Calculated properties

Formula  System  Method  Remark  Result
baddeleyite-type HfO2  C_{O}–V_{O}, on the O site with 4 Hf neighbours at a mean 2.20 Å and the O site with 3 Hf neighbours at a mean 2.08 Å, net spin 1 μB at charge -1 and 0 μB at charge -2, in a metastable form at charge -2  HSE  the host also self-traps holes; such values missed their lab check  photoluminescence linewidth at 0 K for recombination of a valence-band hole with the defect in charge state -2 0.47 eV
alpha-quartz SiO2  Tc_{Si} center, charge 0, spin 1/2, about C2 symmetry, nucleus: O with 2 Si at 1.61 to 1.62 Å, 3.44 Å from the atom with the most spin, mean of 2 alike  HSE  the ground state is unsure  isotropic ¹⁷O hyperfine constant A_iso -0.30 MHz; uniaxial hyperfine constant b of the oxygen-17 nucleus (A∥ = a + 2b) -0.27 MHz; ¹⁷O quadrupole coupling constant -5.33 MHz; quadrupole asymmetry parameter 0.21; spin density integrated over the atom's Voronoi cell 0.000 electrons